Computed values

InMg2CuS4 in Pmn21, no. 31; DFT (r2SCAN); net magnetic moment μ: 0.00 μB per atom
Al9Pt3Na2 in Cmcm, no. 63; DFT (r2SCAN); incompressibility: 105 GPa